First-principles data

At the HSE level, a (110)-oriented surface of orthorhombic AgYSrSSe₂ (Cmcm, No. 63) (11.8 Å thick film) shows a calculated E_gap of 2.56 eV.